Computed values

Q: What does PET-OMat-S (machine-learned potential) give for Bi1 P2 Sb1 Y4 (P4/mmm)?
A: The transverse speed of sound in a polycrystal is 2.651 km/s and the elastic Debye temperature is 292.2 K.

Q: What does PET-OMat-S (machine-learned potential) give for Au8 Ba6 Pd8 Pt1 Ru1 (P2)?
A: The transverse speed of sound in a polycrystal is 1.637 km/s and the elastic Debye temperature is 194.8 K.

Q: What does r²SCAN give for Cd1 Ga2 La2 Zn2 (C2/m)?
A: The transverse speed of sound in a polycrystal is 2.149 km/s and the elastic Debye temperature is 252.7 K.

Task: estimate the GGA-PBEsol result for Cr2Ag2SbS6 (C2/m).
Answer: transverse speed of sound in a polycrystal 1.820 km/s and elastic Debye temperature 218.7 K

Task: estimate the GGA-PBEsol result for Al3 Co1 Cu2 (P3m1).
Answer: transverse speed of sound in a polycrystal 3.184 km/s and elastic Debye temperature 451.2 K

Q: What does SevenNet-0 (machine-learned potential) give for ordered YCd0.5Mg0.25Zn0.25AsO (I-42m)?
A: The transverse speed of sound in a polycrystal is 2.028 km/s and the elastic Debye temperature is 254.5 K.

Task: estimate the PET-MAD-S 1.6 (machine-learned potential) result for In4 Po1 Rb4 Te3 (Cm).
Answer: transverse speed of sound in a polycrystal 1.650 km/s and elastic Debye temperature 159.4 K

Q: What does PET-MAD-S 1.6 (machine-learned potential) give for ordered La4SbTe2Se0.5S0.5 (C2/m)?
A: The transverse speed of sound in a polycrystal is 2.131 km/s and the elastic Debye temperature is 221.9 K.

Task: estimate the r²SCAN result for Mn4FePtNi4 (P4/m).
Answer: transverse speed of sound in a polycrystal 2.882 km/s and elastic Debye temperature 410.1 K

Task: estimate the PET-OMat-S (machine-learned potential) result for Al3 Cd9 Mn2 (C2).
Answer: transverse speed of sound in a polycrystal 1.735 km/s and elastic Debye temperature 215.3 K

Task: estimate the MACE-MPA-0 (machine-learned potential) result for Ag1 Al1 Co6 Cu6 (Pm).
Answer: transverse speed of sound in a polycrystal 2.579 km/s and elastic Debye temperature 374.4 K

Q: What does MACE-MPA-0 (machine-learned potential) give for La1 Si2 Y1 (Amm2)?
A: The transverse speed of sound in a polycrystal is 3.068 km/s and the elastic Debye temperature is 351.5 K.

Task: estimate the PET-MAD-S 1.6 (machine-learned potential) result for C1 N2 Si1 (Pmn21).
Answer: transverse speed of sound in a polycrystal 7.019 km/s and elastic Debye temperature 1113 K

Q: What does GGA-PBEsol give for ordered KI0.75Cl0.25 (Pm-3m)?
A: The transverse speed of sound in a polycrystal is 1.508 km/s and the elastic Debye temperature is 145.6 K.

Task: estimate the SevenNet-l3i5 (machine-learned potential) result for ordered Sc3Al0.5Ga0.5O (Fmmm).
Answer: transverse speed of sound in a polycrystal 2.625 km/s and elastic Debye temperature 340.6 K

Task: estimate the r²SCAN result for C4 Cr4 Mo2 Nb1 Zr1 (I4mm).
Answer: transverse speed of sound in a polycrystal 4.519 km/s and elastic Debye temperature 662.3 K

Task: estimate the PET-OMat-S (machine-learned potential) result for Ir10 Ni1 Pd1 (I4/mmm).
Answer: transverse speed of sound in a polycrystal 2.928 km/s and elastic Debye temperature 398.9 K

Task: estimate the SevenNet-0 (machine-learned potential) result for Cr2 N4 Nb1 W4 Zr1 (I4mm).
Answer: transverse speed of sound in a polycrystal 2.722 km/s and elastic Debye temperature 401.5 K

Task: estimate the PET-OMat-S (machine-learned potential) result for SrCaAuP (Cm).
Answer: transverse speed of sound in a polycrystal 1.598 km/s and elastic Debye temperature 171.4 K

Task: estimate the SevenNet-0 (machine-learned potential) result for Ba4Li3AgCu4As8 (I-42m).
Answer: transverse speed of sound in a polycrystal 1.944 km/s and elastic Debye temperature 233.8 K

Q: What does PET-MAD-S 1.6 (machine-learned potential) give for ordered CsPbI2.25Br0.75 (Pm)?
A: The transverse speed of sound in a polycrystal is 1.094 km/s and the elastic Debye temperature is 102.8 K.

Task: estimate the GGA-PBEsol result for Cu2 Mg1 S2 Se2 Si1 (Fmm2).
Answer: transverse speed of sound in a polycrystal 2.530 km/s and elastic Debye temperature 312.5 K

Task: estimate the GGA-PBEsol result for Sr2Ca2SiGe (Imma).
Answer: transverse speed of sound in a polycrystal 2.488 km/s and elastic Debye temperature 263.6 K

Task: estimate the GGA-PBEsol result for ordered ZrAuAl0.5Ga0.5 (P-4m2).
Answer: transverse speed of sound in a polycrystal 2.445 km/s and elastic Debye temperature 298.9 K